At the r2SCAN+rVV10 level, the reaction O-Co(C5H5)* + H2O → O-Co(OH)* + CpH (co-reactant's ligand exchange; following O-H* + CoCp2 → O-Co(C5H5)* + CpH; the grafted Co is bonded to one O and one OH of the surface) on α-cristobalite SiO2(101) with 4.9 single silanols per nm² (1.63 nm² cell) (remark: the reference surface isn't in its lowest form; the reference surface relaxed to a lower form) shows a H-C distance at the transition state (a bond that the reaction forms) of 1.31 Å, a Co-O distance at the transition state (a bond that the reaction forms) of 1.88 Å, a O-H distance at the transition state (a bond that the reaction breaks) of 1.35 Å, a Co-C distance at the transition state (a bond that the reaction breaks, shortest of 5) of 2.27 Å, a Co-C distance at the transition state (a bond that the reaction breaks, longest of 5) of 3.35 Å and a lower bound on the transition state's imaginary frequency of 995 cm-1.

According to DFT-PBEsol, Rh–vacancy pair on the Si sublattice in rhodium silicide (RhSi) in P213 (remark: the same calculation in r2SCAN missed its lab check on diffusion in compounds) has an effective formation energy (stoichiometric crystal at 300 °C) of 3.09 eV.

According to DD-PBE0 on HSE06 geometries, copper replacing hafnium in HZO (HfZrO4) in Pc (polar orthorhombic phase, Hf and Zr in alternate (001) planes, charge +2, spin 3/2, about C1 symmetry, nucleus: Cu with 4 O at 1.80 to 1.87 Å, part of the defect, 2.78 Å from the atom with the most spin) (remark: transition-metal guests' couplings missed their lab check; a lower, rearranged state exists) has an isotropic ⁶³Cu hyperfine coupling a of -5.10 MHz and an axial ⁶³Cu hyperfine coupling b (A∥ = a + 2b) of 1.27 MHz.

According to scalar-relativistic r2SCAN, a two-atom system of uncharged Ca and Zn in free space (spin treatment: unrestricted, state: lowest found) has a net number of unpaired spins (1.1 Å apart) of 2, a net number of unpaired spins (1.2 Å apart) of 2, a net number of unpaired spins (1.3 Å apart) of 2, a net number of unpaired spins (1.4 Å apart) of 2, a net number of unpaired spins (1.5 Å apart) of 2 and a net number of unpaired spins (1.6 Å apart) of 2.

At the HSE06 on r2SCAN geometries level, an O atom (bonded to 1 Ga and 2 Zn; 2.85 Å from the defect) at an O vacancy holding one H (charge +1; as H on metal; the missing O was bonded to 3 Ga; nearest metals Ga at 1.8 Å, Ga at 2.0 Å, Ga at 2.0 Å, Zn at 3.2 Å and Ga at 3.4 Å) in amorphous Ga-Zn mixed oxide with a molar Ga-to-Zn ratio of 5:1 (remark: such values missed their lab check; a learned potential made the glass; includes a lasting rearrangement of the glass) shows a quadrupole coupling C_Q of ¹⁷O of 5.47 MHz.

According to PBEsol ΔSCF on r2SCAN+rVV10 geometries, a surface Hf atom (bonded to 7 O, and to O of the adsorbate; 1.5 Å below the adsorbate-free surface's top heavy atom) beside reacted H2O2 (split into HO2 (on Hf) and H (on O)) on pristine monoclinic HfO2(-111) (adsorption density 0.76 nm⁻²) (remark: its lab check passed, but had no case like this; its calibration, in a metal, may not carry over; other products may be lower; less sure for a transition metal in a compound) has a core-level Hf 4f7/2 binding energy (from the vacuum level of the adsorbate-free surface, calibrated to one measured line) of 21.39 eV.

According to rev-vdW-DF2, the reaction Ru(dmpd)2* → Ru(CH3C(CH)CHC(CH2)CH3)(dmpd)* + H* on Ru(0001) precovered with 10.1 H per nm² (1.59 nm² cell, dmpd: 2,4-dimethylpentadienyl) (remark: this method missed its lab check on clean surfaces' barriers; the barrier may be too high, as the path starts above the reactants' lowest state; the search may have missed a lower arrangement of the layer; only an estimate, as no saddle converged) has an activation barrier from the adsorbed reactant of 0.47 eV.

According to r2SCAN+rVV10//rev-vdW-DF2, Mo(PhEt)2 adsorbed on Mo(110) (PhEt: ethylbenzene) (remark: the same calculation in rev-vdW-DF2 missed its lab check) has an adsorption energy (negative if bound) of -2.51 eV and a formation energy (against Mo(s), CH4(g) and H2(g)) of 15.97 eV.

According to scalar-relativistic PBE0, a two-atom system of uncharged Cl and Re in free space (classical trajectories on the repulsive branch of the lowest potential curve found, at the stated c.m. energy) (remark: not checked against measurements) has a momentum-transfer cross section (at 100 eV) of 4.10 Å², a momentum-transfer cross section (at 300 eV) of 2.57 Å², a momentum-transfer cross section (at 1000 eV) of 1.38 Å² and a momentum-transfer cross section (at 3000 eV) of 0.712 Å².

At the ωB97M-V//ωB97X-D3(BJ) level, the process AlH2Br(g) + e⁻ → AlHBr(g) + H⁺(g) + 2e⁻ (remark: not checked against measurements) shows a thermochemical threshold energy at 0 K of 17.03 eV.

At the RPBE//rev-vdW-DF2 level, the surface reaction NH3(ads) + O(ads) → NH2(ads) + OH(ads) on Rh(111) bearing 9.9 preadsorbed O per nm² (supercell area of 1.01 nm²) (remark: not checked against measurements; the layer rearranges into a higher form than its reference, and a lower one may exist; the search may have missed a lower arrangement of the layer) shows a reaction energy (each species adsorbed separately) of 0.78 eV.

According to DFT-r2SCAN, a single Mg interstitial in amorphous SiO2 containing one OH group for every six Si atoms (in charge state +2, mean value across supercells) (remark: the glass is a bond-switching model) has a Bader charge of Mg (at the transition state of migration) of 1.82 e, a net spin moment (at the transition state of migration) of 0 μB, a distance from Mg to its nearest atom (at the transition state of migration) of 2.07 Å and a strain energy of the glass (at the transition state of migration) of 2.23 eV.